Simulation summary

Crystal	Case	Method	Remark	Zr 3d5/2 core-level shift with respect to the substrate line [eV]
hydroxylated (-111) face of monoclinic-phase ZrO2 bearing 4.5 bridging OH groups per square nanometer	surface Zr atom (bonded to 6 O, and to O of the adsorbate; 1.8 Å below the adsorbate-free surface's top heavy atom; one of 2 alike) beside reacted HCOOH (split into CHO2 (on Zr) and H (on O)), coverage 0.75 per nm²	PBEsol ΔSCF on r²SCAN+rVV10 geometries	its lab check passed, but had no case like this; other products may be lower; less sure for a transition metal in a compound	0.13